Calculated properties

1. Ca7ZnHf12O32 (Cm): DFT (r2SCAN) volume per atom 14.1 Å^3/atom